Relaxed structures from a DFT study of a neutral Bi atom on Si's site in clean Si(001)-2×1, strained by −3.0% in its plane

They can include metastable forms and reference structures, such as a clean host or a free molecule. Learned potentials proposed many of the starting structures, and made any amorphous part.

A slab (BiH32Si223, net moment 1 μB), relaxed in r2SCAN+rVV10 with the first 64 atoms held:
256
Lattice="14.9135 0 0 0 14.9135 0 0 0 32.5" pbc="T T F"
H 1.111 1.864 6
H 2.618 1.864 6
H 4.839 1.864 6
H 6.346 1.864 6
H 8.568 1.864 6
H 10.074 1.864 6
H 12.296 1.864 6
H 13.803 1.864 6
H 1.111 5.593 6
H 2.618 5.593 6
H 4.839 5.593 6
H 6.346 5.593 6
H 8.568 5.593 6
H 10.074 5.593 6
H 12.296 5.593 6
H 13.803 5.593 6
H 1.111 9.321 6
H 2.618 9.321 6
H 4.839 9.321 6
H 6.346 9.321 6
H 8.568 9.321 6
H 10.074 9.321 6
H 12.296 9.321 6
H 13.803 9.321 6
H 1.111 13.049 6
H 2.618 13.049 6
H 4.839 13.049 6
H 6.346 13.049 6
H 8.568 13.049 6
H 10.074 13.049 6
H 12.296 13.049 6
H 13.803 13.049 6
Si 0 1.864 6.993
Si 3.728 1.864 6.993
Si 7.457 1.864 6.993
Si 11.185 1.864 6.993
Si 0 5.593 6.993
Si 3.728 5.593 6.993
Si 7.457 5.593 6.993
Si 11.185 5.593 6.993
Si 0 9.321 6.993
Si 3.728 9.321 6.993
Si 7.457 9.321 6.993
Si 11.185 9.321 6.993
Si 0 13.049 6.993
Si 3.728 13.049 6.993
Si 7.457 13.049 6.993
Si 11.185 13.049 6.993
Si 0 0 8.38
Si 3.728 0 8.38
Si 7.457 0 8.38
Si 11.185 0 8.38
Si 0 3.728 8.38
Si 3.728 3.728 8.38
Si 7.457 3.728 8.38
Si 11.185 3.728 8.38
Si 0 7.457 8.38
Si 3.728 7.457 8.38
Si 7.457 7.457 8.38
Si 11.185 7.457 8.38
Si 0 11.185 8.38
Si 3.728 11.185 8.38
Si 7.457 11.185 8.38
Si 11.185 11.185 8.38
Si 1.864 0.002 9.763
Si 5.592 0 9.773
Si 9.321 0 9.764
Si 13.049 0 9.773
Si 1.864 3.729 9.763
Si 5.593 3.728 9.772
Si 9.321 3.728 9.764
Si 13.05 3.729 9.772
Si 1.864 7.457 9.763
Si 5.592 7.457 9.772
Si 9.321 7.457 9.764
Si 13.049 7.457 9.772
Si 1.864 11.183 9.762
Si 5.593 11.185 9.772
Si 9.321 11.185 9.764
Si 13.05 11.185 9.772
Si 1.864 1.865 11.149
Si 1.864 5.593 11.148
Si 9.321 5.593 11.149
Si 1.864 9.32 11.148
Si 9.321 9.321 11.15
Si 1.863 13.048 11.141
Si 9.321 13.049 11.148
Si 5.592 1.864 11.165
Si 9.321 1.864 11.15
Si 13.05 1.864 11.164
Si 5.592 5.593 11.164
Si 13.05 5.593 11.164
Si 5.592 9.321 11.164
Si 13.05 9.321 11.164
Si 5.591 13.049 11.165
Si 13.05 13.049 11.165
Si 0.009 1.864 12.547
Si 3.718 1.865 12.546
Si 7.465 1.863 12.546
Si 11.178 1.864 12.546
Si 0.01 5.593 12.546
Si 3.718 5.593 12.545
Si 7.465 5.593 12.545
Si 11.178 5.593 12.546
Si 0.01 9.32 12.546
Si 3.718 9.322 12.545
Si 7.465 9.322 12.546
Si 11.178 9.322 12.546
Si 0.014 13.048 12.542
Si 3.712 13.048 12.54
Si 7.466 13.049 12.545
Si 11.176 13.049 12.545
Si 7.475 -0.001 13.936
Si 11.176 -0.001 13.935
Si 0.013 3.73 13.936
Si 3.707 3.731 13.936
Si 7.466 3.729 13.934
Si 11.169 3.729 13.935
Si 0.021 7.456 13.938
Si 3.714 7.457 13.934
Si 7.474 7.457 13.935
Si 11.178 7.458 13.935
Si 0.017 11.185 13.933
Si 3.702 11.187 13.932
Si 7.467 11.186 13.935
Si 11.168 11.186 13.936
Si 0.025 14.91 13.932
Si 3.708 14.91 13.929
Si 5.586 3.73 15.295
Si 9.317 3.727 15.349
Si 13.048 3.728 15.297
Si 5.594 7.46 15.293
Si 9.327 7.461 15.35
Si 13.056 7.457 15.299
Si 5.581 11.195 15.288
Si 13.051 11.188 15.291
Si 5.588 14.904 15.284
Si 13.061 14.901 15.289
Si 1.868 0.003 15.36
Si 9.328 -0.001 15.353
Si 1.859 3.731 15.359
Si 1.869 7.458 15.359
Si 1.859 11.181 15.361
Si 9.317 11.185 15.354
Si 5.576 1.853 16.655
Si 13.065 1.852 16.66
Si 5.586 5.597 16.674
Si 9.323 5.594 16.745
Si 13.055 5.592 16.68
Si 5.578 9.332 16.661
Si 13.06 9.327 16.671
Si 13.055 13.044 16.68
Si 5.589 13.051 16.677
Si 1.865 1.87 16.764
Si 9.323 1.865 16.752
Si 1.864 5.595 16.762
Si 1.863 9.317 16.769
Si 9.323 9.321 16.756
Si 1.865 13.05 16.757
Si 9.323 13.049 16.755
Si 7.398 1.843 18.075
Si 11.244 1.846 18.083
Si 3.772 1.874 18.111
Si 14.872 1.864 18.113
Si 3.768 5.599 18.114
Si 7.419 5.602 18.091
Si 11.223 5.59 18.1
Si 14.875 5.595 18.117
Si 3.772 9.326 18.115
Si 7.401 9.342 18.083
Si 11.237 9.336 18.097
Si 14.87 9.312 18.12
Si 11.228 13.036 18.105
Si 14.879 13.045 18.111
Si 3.766 13.052 18.109
Si 7.417 13.054 18.102
Si 7.371 3.714 19.442
Si 3.77 0.007 19.495
Si 7.38 0.001 19.497
Si 3.82 3.739 19.508
Si 11.314 3.711 19.468
Si 14.868 3.731 19.506
Si 14.819 7.449 19.522
Si 3.773 7.462 19.508
Si 7.327 7.477 19.465
Si 11.255 7.464 19.477
Si 3.813 11.192 19.506
Si 7.42 11.193 19.493
Si 11.262 11.182 19.515
Si 14.874 11.18 19.503
Si 11.233 14.904 19.485
Si 14.838 14.911 19.501
Si 9.334 3.523 20.605
Si 9.282 7.658 20.64
Si 1.848 0.004 20.775
Si 1.888 3.724 20.77
Si 1.843 7.466 20.776
Si 1.888 11.181 20.778
Si 9.333 11.19 20.788
Si 9.311 14.875 20.761
Si 5.569 0.009 20.995
Si 5.635 3.749 21.015
Si 13.078 3.735 21.03
Si 13.01 7.449 21.04
Si 5.568 7.47 21.026
Si 5.629 11.197 20.997
Si 13.079 11.174 21.008
Si 13.024 14.906 20.993
Si 9.331 1.809 22.126
Si 1.88 5.593 22.124
Si 1.87 13.051 22.137
Si 1.871 1.866 22.15
Bi 9.376 5.571 22.189
Si 1.87 9.323 22.16
Si 9.337 9.358 22.179
Si 9.325 13.045 22.16
Si 5.601 1.875 22.421
Si 13.057 1.852 22.424
Si 5.615 9.346 22.437
Si 13.051 13.045 22.422
Si 5.607 13.063 22.424
Si 5.624 5.607 22.467
Si 13.055 5.587 22.492
Si 13.036 9.32 22.454
Si 0.1 1.738 23.717
Si 7.577 1.808 23.677
Si 3.646 1.998 23.712
Si 11.092 1.969 23.69
Si 3.632 5.488 23.69
Si 0.138 5.709 23.7
Si 0.095 9.191 23.721
Si 7.57 9.225 23.729
Si 11.071 9.351 23.727
Si 3.651 9.456 23.716
Si 3.64 12.945 23.697
Si 11.102 12.913 23.721
Si 0.102 13.158 23.699
Si 7.557 13.204 23.724
Si 11.265 5.522 24.036
Si 7.404 5.787 24.022
Si 2.741 0.013 24.449
Si 10.194 14.896 24.441
Si 1.016 3.719 24.454
Si 8.44 3.787 24.528
Si 2.75 7.474 24.459
Si 1.001 11.175 24.453
Si 8.474 11.221 24.452
Si 10.414 7.476 24.942
Si 8.001 0.059 25.23
Si 3.214 3.746 25.242
Si 3.201 11.205 25.242
Si 10.666 11.152 25.22
Si 0.543 14.901 25.243
Si 10.649 3.641 25.308
Si 0.554 7.447 25.253
Si 8.034 7.582 25.377

A slab (BiH32Si223, net moment 1 μB), relaxed in r2SCAN+rVV10 with the first 64 atoms held:
256
Lattice="14.9135 0 0 0 14.9135 0 0 0 32.5" pbc="T T F"
H 1.111 1.864 6
H 2.618 1.864 6
H 4.839 1.864 6
H 6.346 1.864 6
H 8.568 1.864 6
H 10.074 1.864 6
H 12.296 1.864 6
H 13.803 1.864 6
H 1.111 5.593 6
H 2.618 5.593 6
H 4.839 5.593 6
H 6.346 5.593 6
H 8.568 5.593 6
H 10.074 5.593 6
H 12.296 5.593 6
H 13.803 5.593 6
H 1.111 9.321 6
H 2.618 9.321 6
H 4.839 9.321 6
H 6.346 9.321 6
H 8.568 9.321 6
H 10.074 9.321 6
H 12.296 9.321 6
H 13.803 9.321 6
H 1.111 13.049 6
H 2.618 13.049 6
H 4.839 13.049 6
H 6.346 13.049 6
H 8.568 13.049 6
H 10.074 13.049 6
H 12.296 13.049 6
H 13.803 13.049 6
Si 0 1.864 6.993
Si 3.728 1.864 6.993
Si 7.457 1.864 6.993
Si 11.185 1.864 6.993
Si 0 5.593 6.993
Si 3.728 5.593 6.993
Si 7.457 5.593 6.993
Si 11.185 5.593 6.993
Si 0 9.321 6.993
Si 3.728 9.321 6.993
Si 7.457 9.321 6.993
Si 11.185 9.321 6.993
Si 0 13.049 6.993
Si 3.728 13.049 6.993
Si 7.457 13.049 6.993
Si 11.185 13.049 6.993
Si 0 0 8.38
Si 3.728 0 8.38
Si 7.457 0 8.38
Si 11.185 0 8.38
Si 0 3.728 8.38
Si 3.728 3.728 8.38
Si 7.457 3.728 8.38
Si 11.185 3.728 8.38
Si 0 7.457 8.38
Si 3.728 7.457 8.38
Si 7.457 7.457 8.38
Si 11.185 7.457 8.38
Si 0 11.185 8.38
Si 3.728 11.185 8.38
Si 7.457 11.185 8.38
Si 11.185 11.185 8.38
Si 1.864 0 9.764
Si 5.593 0 9.77
Si 9.321 0 9.764
Si 13.05 0 9.767
Si 1.864 3.728 9.765
Si 5.592 3.728 9.772
Si 9.321 3.727 9.765
Si 13.049 3.728 9.772
Si 1.864 7.457 9.765
Si 5.593 7.457 9.771
Si 9.321 7.457 9.765
Si 13.05 7.457 9.771
Si 1.864 11.186 9.765
Si 5.592 11.186 9.772
Si 9.321 11.186 9.765
Si 13.049 11.186 9.772
Si 1.863 5.592 11.15
Si 9.322 5.592 11.15
Si 1.863 9.322 11.15
Si 9.322 9.322 11.15
Si 1.864 1.863 11.151
Si 5.592 1.863 11.163
Si 9.321 1.863 11.151
Si 13.049 1.86 11.16
Si 5.593 5.592 11.162
Si 13.049 5.593 11.163
Si 5.592 9.321 11.162
Si 13.049 9.321 11.163
Si 1.864 13.05 11.151
Si 5.592 13.051 11.163
Si 9.321 13.05 11.151
Si 13.049 13.053 11.16
Si 0.005 1.859 12.544
Si 3.721 1.861 12.546
Si 7.463 1.861 12.546
Si 11.18 1.858 12.543
Si 0.007 5.592 12.546
Si 3.721 5.592 12.545
Si 7.464 5.59 12.545
Si 11.178 5.593 12.546
Si 0.007 9.322 12.546
Si 3.72 9.323 12.545
Si 7.464 9.323 12.545
Si 11.178 9.321 12.546
Si 0.005 13.054 12.544
Si 3.721 13.053 12.546
Si 7.463 13.052 12.546
Si 11.18 13.056 12.543
Si 0.011 0 13.941
Si 3.713 0 13.941
Si 7.466 0 13.94
Si 11.167 0 13.942
Si 0.009 3.723 13.93
Si 3.718 3.727 13.933
Si 7.473 3.726 13.934
Si 11.183 3.722 13.927
Si 0.008 7.457 13.935
Si 3.709 7.457 13.933
Si 7.469 7.457 13.931
Si 11.17 7.457 13.937
Si 0.009 11.191 13.93
Si 3.718 11.188 13.933
Si 7.473 11.187 13.934
Si 11.183 11.192 13.927
Si 5.589 0 15.308
Si 13.047 0 15.305
Si 1.861 3.715 15.338
Si 5.595 3.722 15.299
Si 9.333 3.713 15.337
Si 13.052 3.727 15.303
Si 5.589 7.457 15.291
Si 9.316 7.457 15.35
Si 13.046 7.457 15.304
Si 1.861 11.199 15.338
Si 5.595 11.192 15.299
Si 9.333 11.2 15.337
Si 13.052 11.187 15.303
Si 1.862 0 15.359
Si 9.313 0 15.359
Si 1.859 7.457 15.351
Si 5.592 1.865 16.69
Si 13.05 1.864 16.685
Si 1.845 5.577 16.731
Si 5.591 5.593 16.669
Si 9.341 5.576 16.729
Si 13.048 5.592 16.684
Si 1.845 9.337 16.731
Si 5.591 9.32 16.67
Si 9.341 9.338 16.729
Si 13.048 9.322 16.684
Si 5.592 13.049 16.69
Si 13.05 13.05 16.685
Si 1.867 1.865 16.758
Si 9.318 1.865 16.758
Si 1.867 13.048 16.759
Si 9.318 13.048 16.759
Si 3.766 1.86 18.119
Si 7.418 1.865 18.119
Si 11.219 1.862 18.109
Si 14.88 1.868 18.11
Si 7.436 5.542 18.069
Si 3.749 5.551 18.073
Si 11.221 5.595 18.112
Si 14.876 5.587 18.111
Si 11.221 9.319 18.112
Si 14.876 9.328 18.111
Si 3.748 9.363 18.074
Si 7.437 9.371 18.069
Si 7.417 13.048 18.119
Si 14.879 13.046 18.11
Si 3.767 13.054 18.119
Si 11.22 13.052 18.108
Si 7.613 7.456 19.342
Si 3.62 7.457 19.371
Si 3.805 0 19.521
Si 7.418 -0.001 19.51
Si 11.256 0 19.503
Si 14.883 0 19.491
Si 3.759 3.725 19.513
Si 7.384 3.724 19.524
Si 11.223 3.728 19.494
Si 14.838 3.728 19.509
Si 11.274 7.456 19.511
Si 14.858 7.457 19.492
Si 3.759 11.19 19.514
Si 7.384 11.189 19.525
Si 11.223 11.186 19.494
Si 14.838 11.186 19.509
Si 1.879 0.001 20.792
Si 9.339 -0.001 20.791
Si 1.842 3.727 20.796
Si 9.311 3.724 20.789
Si 1.833 7.458 20.812
Si 9.374 7.455 20.816
Si 1.842 11.191 20.796
Si 9.311 11.189 20.789
Si 5.622 -0.001 21.017
Si 13.08 0 20.979
Si 5.559 3.687 21.014
Si 13.018 3.73 20.995
Si 13.08 7.457 21
Si 5.559 11.226 21.015
Si 13.018 11.185 20.996
Bi 5.637 7.456 21.059
Si 1.862 1.863 22.16
Si 9.321 1.863 22.158
Si 1.865 5.584 22.17
Si 9.306 5.576 22.171
Si 1.865 9.332 22.166
Si 9.306 9.336 22.167
Si 9.322 13.048 22.162
Si 1.861 13.053 22.165
Si 13.05 1.857 22.406
Si 13.05 5.593 22.421
Si 13.049 9.321 22.42
Si 13.05 13.058 22.407
Si 5.591 1.845 22.458
Si 5.59 13.069 22.46
Si 5.574 5.364 22.645
Si 5.575 9.548 22.644
Si 11.104 1.739 23.699
Si 3.617 1.752 23.731
Si 0.081 1.971 23.702
Si 7.564 1.984 23.728
Si 0.087 5.473 23.717
Si 11.093 5.707 23.709
Si 11.092 9.21 23.705
Si 0.088 9.436 23.714
Si 0.079 12.938 23.706
Si 7.564 12.928 23.73
Si 3.617 13.166 23.734
Si 11.105 13.178 23.702
Si 7.599 5.431 23.798
Si 3.572 5.687 23.792
Si 3.572 9.231 23.789
Si 7.6 9.482 23.796
Si 8.462 0 24.461
Si 2.676 3.7 24.523
Si 10.235 3.715 24.477
Si 0.952 7.455 24.506
Si 8.425 7.456 24.521
Si 2.675 11.217 24.522
Si 10.236 11.203 24.479
Si 0.976 14.911 24.469
Si 10.662 0.004 25.242
Si 10.645 7.46 25.231
Si 3.173 0.003 25.26
Si 0.467 3.71 25.253
Si 8.055 3.683 25.311
Si 3.155 7.46 25.303
Si 0.466 11.196 25.254
Si 8.056 11.227 25.312

A slab (BiH32Si223, net moment 1 μB), relaxed in r2SCAN+rVV10 with the first 64 atoms held:
256
Lattice="14.9135 0 0 0 14.9135 0 0 0 32.5" pbc="T T F"
H 1.111 1.864 6
H 2.618 1.864 6
H 4.839 1.864 6
H 6.346 1.864 6
H 8.568 1.864 6
H 10.074 1.864 6
H 12.296 1.864 6
H 13.803 1.864 6
H 1.111 5.593 6
H 2.618 5.593 6
H 4.839 5.593 6
H 6.346 5.593 6
H 8.568 5.593 6
H 10.074 5.593 6
H 12.296 5.593 6
H 13.803 5.593 6
H 1.111 9.321 6
H 2.618 9.321 6
H 4.839 9.321 6
H 6.346 9.321 6
H 8.568 9.321 6
H 10.074 9.321 6
H 12.296 9.321 6
H 13.803 9.321 6
H 1.111 13.049 6
H 2.618 13.049 6
H 4.839 13.049 6
H 6.346 13.049 6
H 8.568 13.049 6
H 10.074 13.049 6
H 12.296 13.049 6
H 13.803 13.049 6
Si 0 1.864 6.993
Si 3.728 1.864 6.993
Si 7.457 1.864 6.993
Si 11.185 1.864 6.993
Si 0 5.593 6.993
Si 3.728 5.593 6.993
Si 7.457 5.593 6.993
Si 11.185 5.593 6.993
Si 0 9.321 6.993
Si 3.728 9.321 6.993
Si 7.457 9.321 6.993
Si 11.185 9.321 6.993
Si 0 13.049 6.993
Si 3.728 13.049 6.993
Si 7.457 13.049 6.993
Si 11.185 13.049 6.993
Si 0 0 8.38
Si 3.728 0 8.38
Si 7.457 0 8.38
Si 11.185 0 8.38
Si 0 3.728 8.38
Si 3.728 3.728 8.38
Si 7.457 3.728 8.38
Si 11.185 3.728 8.38
Si 0 7.457 8.38
Si 3.728 7.457 8.38
Si 7.457 7.457 8.38
Si 11.185 7.457 8.38
Si 0 11.185 8.38
Si 3.728 11.185 8.38
Si 7.457 11.185 8.38
Si 11.185 11.185 8.38
Si 1.864 0 9.764
Si 5.592 0 9.77
Si 9.321 0 9.764
Si 13.049 0 9.767
Si 1.864 3.727 9.765
Si 5.593 3.728 9.772
Si 9.321 3.727 9.765
Si 13.049 3.728 9.772
Si 1.864 7.457 9.765
Si 5.592 7.457 9.771
Si 9.321 7.457 9.765
Si 13.049 7.457 9.771
Si 1.864 11.186 9.765
Si 5.593 11.186 9.772
Si 9.321 11.186 9.765
Si 13.049 11.186 9.772
Si 1.863 5.592 11.15
Si 1.863 9.322 11.15
Si 9.322 9.321 11.15
Si 1.864 1.863 11.151
Si 5.593 1.863 11.163
Si 9.321 1.863 11.151
Si 13.049 1.86 11.16
Si 5.593 5.592 11.162
Si 9.322 5.592 11.15
Si 13.049 5.593 11.163
Si 5.593 9.321 11.162
Si 13.049 9.321 11.163
Si 1.864 13.05 11.151
Si 5.593 13.051 11.163
Si 9.321 13.05 11.151
Si 13.049 13.053 11.16
Si 0.005 1.858 12.543
Si 3.722 1.862 12.546
Si 7.464 1.861 12.546
Si 11.18 1.859 12.544
Si 0.007 5.592 12.546
Si 3.721 5.591 12.545
Si 7.465 5.591 12.545
Si 11.178 5.592 12.546
Si 0.007 9.321 12.546
Si 3.721 9.323 12.544
Si 7.465 9.322 12.545
Si 11.178 9.322 12.546
Si 0.005 13.056 12.543
Si 3.722 13.052 12.546
Si 7.464 13.052 12.546
Si 11.18 13.055 12.544
Si 0.018 0 13.942
Si 3.719 0 13.94
Si 7.473 0 13.941
Si 11.174 0 13.941
Si 0.003 3.722 13.927
Si 3.712 3.726 13.934
Si 7.467 3.726 13.933
Si 11.176 3.723 13.93
Si 0.015 7.457 13.937
Si 3.716 7.457 13.931
Si 7.477 7.457 13.933
Si 11.177 7.457 13.935
Si 0.002 11.191 13.927
Si 3.712 11.188 13.934
Si 7.467 11.187 13.933
Si 11.176 11.191 13.93
Si 5.596 0 15.308
Si 13.052 0 15.305
Si 1.852 3.713 15.337
Si 5.59 3.722 15.299
Si 9.324 3.714 15.338
Si 13.047 3.727 15.303
Si 1.869 7.457 15.349
Si 5.596 7.457 15.291
Si 13.052 7.457 15.304
Si 1.852 11.2 15.337
Si 5.59 11.192 15.299
Si 9.324 11.199 15.338
Si 13.047 11.187 15.303
Si 1.872 0 15.359
Si 9.323 0 15.359
Si 9.326 7.457 15.351
Si 5.593 1.865 16.69
Si 13.049 1.864 16.685
Si 1.844 5.576 16.729
Si 5.594 5.593 16.67
Si 9.34 5.577 16.731
Si 13.05 5.592 16.684
Si 1.845 9.338 16.729
Si 5.594 9.32 16.669
Si 9.34 9.337 16.732
Si 13.05 9.321 16.684
Si 5.593 13.049 16.69
Si 13.049 13.049 16.685
Si 1.867 1.865 16.759
Si 9.318 1.865 16.759
Si 1.867 13.049 16.758
Si 9.319 13.048 16.758
Si 3.768 1.866 18.119
Si 7.418 1.86 18.119
Si 11.22 1.868 18.11
Si 14.879 1.861 18.109
Si 3.748 5.543 18.069
Si 7.437 5.551 18.074
Si 11.223 5.586 18.111
Si 14.878 5.594 18.112
Si 11.223 9.327 18.111
Si 14.878 9.319 18.112
Si 3.749 9.371 18.069
Si 7.437 9.363 18.074
Si 3.767 13.049 18.118
Si 11.219 13.045 18.11
Si 7.419 13.053 18.119
Si 14.879 13.052 18.108
Si 3.572 7.457 19.342
Si 7.565 7.457 19.371
Si 3.767 0 19.509
Si 7.38 0 19.521
Si 11.216 0 19.491
Si 14.843 0 19.503
Si 3.801 3.725 19.525
Si 7.426 3.724 19.514
Si 11.261 3.728 19.509
Si 14.875 3.727 19.494
Si 11.241 7.456 19.492
Si 14.825 7.457 19.511
Si 3.802 11.19 19.524
Si 7.427 11.189 19.513
Si 11.261 11.186 19.509
Si 14.876 11.185 19.494
Si 1.846 0.001 20.791
Si 9.307 -0.001 20.792
Si 1.874 3.724 20.789
Si 9.343 3.723 20.796
Si 1.811 7.457 20.817
Si 9.352 7.456 20.812
Si 1.875 11.189 20.788
Si 9.344 11.187 20.797
Si 5.563 0 21.016
Si 13.018 0 20.979
Si 5.626 3.687 21.015
Si 13.081 3.729 20.996
Si 13.019 7.456 21
Si 5.626 11.227 21.014
Si 13.081 11.184 20.996
Bi 5.548 7.458 21.059
Si 1.863 1.864 22.161
Si 9.324 1.86 22.164
Si 1.879 5.577 22.168
Si 9.32 5.582 22.167
Si 1.88 9.337 22.17
Si 9.321 9.329 22.169
Si 1.864 13.05 22.158
Si 9.324 13.051 22.162
Si 13.049 1.856 22.407
Si 13.049 5.592 22.42
Si 13.049 9.321 22.421
Si 13.049 13.057 22.406
Si 5.595 1.844 22.459
Si 5.595 13.069 22.458
Si 5.611 5.366 22.644
Si 5.612 9.549 22.644
Si 0.081 1.737 23.702
Si 7.569 1.748 23.733
Si 3.622 1.985 23.73
Si 11.105 1.975 23.705
Si 11.097 5.476 23.715
Si 0.093 5.704 23.706
Si 0.093 9.208 23.708
Si 11.098 9.439 23.717
Si 3.622 12.929 23.728
Si 11.105 12.941 23.703
Si 0.082 13.176 23.7
Si 7.568 13.163 23.732
Si 3.586 5.431 23.796
Si 7.613 5.684 23.791
Si 7.614 9.227 23.792
Si 3.587 9.482 23.797
Si 2.723 0 24.461
Si 10.21 0.002 24.469
Si 0.95 3.712 24.479
Si 8.509 3.697 24.523
Si 2.761 7.457 24.521
Si 10.233 7.458 24.507
Si 0.951 11.2 24.477
Si 8.508 11.214 24.523
Si 0.541 7.455 25.231
Si 0.523 14.911 25.242
Si 3.13 3.685 25.312
Si 10.718 3.716 25.253
Si 8.03 7.455 25.305
Si 3.131 11.23 25.312
Si 10.717 11.202 25.252
Si 8.013 14.912 25.26
